compound	case	theory	result
cubic zinc-blende GaN with 16.7% of the cations substituted by Sc	cell and ions relaxed to zero stress, single Ga₄₀Sc₈N₄₈ SQS cell	r²SCAN+rVV10	volume per cation site 23.58 Å³
Mg/Hf co-substituted AlN in the layered hexagonal phase, kept flat, with cation-site fractions of 12.5% and 12.5%, respectively	cell and ions relaxed to zero stress, single Al₃₆Mg₆Hf₆N₄₈ SQS cell	r²SCAN+rVV10	volume per cation site 21.02 Å³; c/a ratio 1.259
polar orthorhombic (Pca21) Hf0.5Zr0.5O2 with Ge on 6.25% of the cation sites	(001) film at +2% biaxial strain, one quasi-random Hf15Zr15Ge2O64 cell, uniform polarization reversal with the polar and spacer layers swapping roles	r²SCAN+rVV10	transition-state cell volume normalised by the number of cation sites 34.51 Å³; calculated energy band gap (at the transition state) 4.49 eV
lanthanum-doped wurtzite Al₀.₇₅Sc₀.₂₅N (16.7% of cation sites)	(0001) film, +2% biaxial strain, one Al₂₈Sc₁₂La₈N₄₈ SQS	r²SCAN+rVV10	volume per cation site 25.96 Å³; c/a ratio 1.484; average internal parameter u 0.4029; mean of the two in-plane normal stresses (positive in tension) 4.2 GPa